First-principles data

compound; symmetry; method; remark; energy relative to the Fmmm order [meV/atom]
In3 Pb1 Ru2; Pmma, no. 51; DFT-LDA; doubtful: it includes the strain energy of another functional's geometry; 2.329
SrCa3Ir2Ag2N2; Pmma; WC; doubtful: it includes the strain energy of another functional's geometry; -5.337
Au4 Bi1 In2 Sb1; F222, no. 22; HSE; doubtful: it includes the strain energy of another functional's geometry; 6.334